Computed values

Within r2SCAN meta-GGA, ScMg₂Ru (Immm) is found to have a PDOS(EF) of scandium 3d orbitals per eV per atom of Sc of 0.43 and a PDOS(EF) of ruthenium 4d orbitals per eV per atom of Ru of 0.20.
Within r2SCAN meta-GGA, Mg₄AgAu₁₅ (P4/mmm) is found to have a PDOS(EF) of silver 4d orbitals per eV per atom of Ag of 0.030 and a PDOS(EF) of gold 5d orbitals per eV per atom of Au of 0.083.
Within r2SCAN meta-GGA, CrRh₃ (Pmmn) is found to have a PDOS(EF) of chromium 3d orbitals per eV per atom of Cr of 1.03 and a PDOS(EF) of rhodium 4d orbitals per eV per atom of Rh of 1.03.
Within r2SCAN meta-GGA, Y3MgPd2 (P4/mmm) is found to have a PDOS(EF) of yttrium 4d orbitals per eV per atom of Y of 0.85 and a PDOS(EF) of palladium 4d orbitals per eV per atom of Pd of 0.23.
Sr₂IrPdAl₄ (Amm2) was studied in r2SCAN meta-GGA, where its PDOS(EF) of strontium 4d orbitals per eV per atom of Sr equals 0.46, its PDOS(EF) of iridium 5d orbitals per eV per atom of Ir equals 0.43, its PDOS(EF) of palladium 4d orbitals per eV per atom of Pd equals 0.13 and its PDOS(EF) of aluminum 3p orbitals per eV per atom of Al equals 0.42.
Within r2SCAN meta-GGA, MgZnIn (P6₃/mmc) is found to have a PDOS(EF) of zinc 3d orbitals per eV per atom of Zn of 0.010, a PDOS(EF) of indium 5s orbitals per eV per atom of In of 0.096 and a PDOS(EF) of indium 5p orbitals per eV per atom of In of 0.45.
gallium bismide (GaBi) (P2₁/m) was studied in r2SCAN+rVV10, where its PDOS(EF) of gallium 4s orbitals per eV per atom of Ga equals 0.10, its PDOS(EF) of gallium 4p orbitals per eV per atom of Ga equals 0.21, its PDOS(EF) of bismuth 6s orbitals per eV per atom of Bi equals 0.037 and its PDOS(EF) of bismuth 6p orbitals per eV per atom of Bi equals 0.46.
MoCr₃Pd₁₂ (P4/mmm) was studied in r2SCAN meta-GGA, where its PDOS(EF) of molybdenum 4d orbitals per eV per atom of Mo equals 1.50, its PDOS(EF) of chromium 3d orbitals per eV per atom of Cr equals 1.23 and its PDOS(EF) of palladium 4d orbitals per eV per atom of Pd equals 0.72.
Pd3Bi2S2 (C2/m) was studied in r2SCAN meta-GGA, where its PDOS(EF) of palladium 4d orbitals per eV per atom of Pd equals 0.16, its PDOS(EF) of bismuth 6s orbitals per eV per atom of Bi equals 0.013, its PDOS(EF) of bismuth 6p orbitals per eV per atom of Bi equals 0.46 and its PDOS(EF) of sulfur 3p orbitals per eV per atom of S equals 0.21.
Within r2SCAN+rVV10, CaTi₄Te₈ (R3̄m) is found to have a PDOS(EF) of calcium 3d orbitals per eV per atom of Ca of 0.061, a PDOS(EF) of titanium 3d orbitals per eV per atom of Ti of 1.46, a PDOS(EF) of tellurium 5s orbitals per eV per atom of Te of 0.007 and a PDOS(EF) of tellurium 5p orbitals per eV per atom of Te of 0.14.
Within r2SCAN+rVV10, Cs₆VP₄ (P6₃mc) is found to have a PDOS(EF) of vanadium 3d orbitals per eV per atom of V of 0.041 and a PDOS(EF) of phosphorus 3p orbitals per eV per atom of P of 1.39.
Within r2SCAN+U, Sr₄Ti₄O₁₁ (Amm2) is found to have a PDOS(EF) of strontium 4d orbitals per eV per atom of Sr of 0.028, a PDOS(EF) of titanium 3d orbitals per eV per atom of Ti of 0.71 and a PDOS(EF) of oxygen 2p orbitals per eV per atom of O of 0.022.
ScMg₂Ir₂ (Cmmm) was studied in r2SCAN meta-GGA, where its PDOS(EF) of scandium 3d orbitals per eV per atom of Sc equals 0.27 and its PDOS(EF) of iridium 5d orbitals per eV per atom of Ir equals 0.17.
Ru2ZnSb (Fm-3m) was studied in r2SCAN meta-GGA, where its PDOS(EF) of ruthenium 4d orbitals per eV per atom of Ru equals 0.43, its PDOS(EF) of zinc 3d orbitals per eV per atom of Zn equals 0.017, its PDOS(EF) of antimony 5s orbitals per eV per atom of Sb equals 0.043 and its PDOS(EF) of antimony 5p orbitals per eV per atom of Sb equals 0.11.
Ba2InSnS5 (Cmc21) was studied in r2SCAN+rVV10, where its PDOS(EF) of barium 5d orbitals per eV per atom of Ba equals 0.038, its PDOS(EF) of indium 5s orbitals per eV per atom of In equals 0.25, its PDOS(EF) of indium 5p orbitals per eV per atom of In equals 0.032, its PDOS(EF) of tin 5s orbitals per eV per atom of Sn equals 0.13, its PDOS(EF) of tin 5p orbitals per eV per atom of Sn equals 0.067 and its PDOS(EF) of sulfur 3p orbitals per eV per atom of S equals 0.072.
vanadium disilicide (VSi₂) (Fddd) was studied in r2SCAN meta-GGA, where its PDOS(EF) of vanadium 3d orbitals per eV per atom of V equals 1.02 and its PDOS(EF) of silicon 3p orbitals per eV per atom of Si equals 0.083.
Mn₁₂O₇F₁₇ (P1) was studied in r2SCAN+U, where its PDOS(EF) of manganese 3d orbitals per eV per atom of Mn equals 0.24, its PDOS(EF) of oxygen 2p orbitals per eV per atom of O equals 0.21 and its PDOS(EF) of fluorine 2p orbitals per eV per atom of F equals 0.037.
Within r2SCAN meta-GGA, LaPd₄Te₂ (P4₂/mnm) is found to have a PDOS(EF) of lanthanum 5d orbitals per eV per atom of La of 0.40, a PDOS(EF) of lanthanum 4f orbitals per eV per atom of La of 0.10, a PDOS(EF) of palladium 4d orbitals per eV per atom of Pd of 0.55, a PDOS(EF) of tellurium 5s orbitals per eV per atom of Te of 0.025 and a PDOS(EF) of tellurium 5p orbitals per eV per atom of Te of 0.44.
Within r2SCAN meta-GGA, Ca₃Zn₂Ga₂ (Pbcm) is found to have a PDOS(EF) of calcium 3d orbitals per eV per atom of Ca of 0.33, a PDOS(EF) of zinc 3d orbitals per eV per atom of Zn of 0.007, a PDOS(EF) of gallium 4s orbitals per eV per atom of Ga of 0.018 and a PDOS(EF) of gallium 4p orbitals per eV per atom of Ga of 0.42.
Fe₂Ni₉Zn (P4/mmm) was studied in r2SCAN meta-GGA, where its PDOS(EF) of iron 3d orbitals per eV per atom of Fe equals 0.19, its PDOS(EF) of nickel 3d orbitals per eV per atom of Ni equals 0.45 and its PDOS(EF) of zinc 3d orbitals per eV per atom of Zn equals 0.013.
Fe₂Rh₆Pd (C2/m) was studied in r2SCAN meta-GGA, where its PDOS(EF) of iron 3d orbitals per eV per atom of Fe equals 0.53, its PDOS(EF) of rhodium 4d orbitals per eV per atom of Rh equals 1.15 and its PDOS(EF) of palladium 4d orbitals per eV per atom of Pd equals 0.74.
CrRhTe₄ (P2/m) was studied in r2SCAN+rVV10, where its PDOS(EF) of chromium 3d orbitals per eV per atom of Cr equals 0.28, its PDOS(EF) of rhodium 4d orbitals per eV per atom of Rh equals 0.47, its PDOS(EF) of tellurium 5s orbitals per eV per atom of Te equals 0.013 and its PDOS(EF) of tellurium 5p orbitals per eV per atom of Te equals 0.52.
Within r2SCAN meta-GGA, Y2Sc2CBi2 (I4/mmm) is found to have a PDOS(EF) of yttrium 4d orbitals per eV per atom of Y of 0.90, a PDOS(EF) of scandium 3d orbitals per eV per atom of Sc of 0.70, a PDOS(EF) of carbon 2p orbitals per eV per atom of C of 0.060, a PDOS(EF) of bismuth 6s orbitals per eV per atom of Bi of 0.008 and a PDOS(EF) of bismuth 6p orbitals per eV per atom of Bi of 0.073.
SrMnAsO6 (P312) was studied in r2SCAN+U, where its PDOS(EF) of strontium 4d orbitals per eV per atom of Sr equals 0.015, its PDOS(EF) of manganese 3d orbitals per eV per atom of Mn equals 0.25, its PDOS(EF) of arsenic 4s orbitals per eV per atom of As equals 0.00, its PDOS(EF) of arsenic 4p orbitals per eV per atom of As equals 0.004 and its PDOS(EF) of oxygen 2p orbitals per eV per atom of O equals 0.25.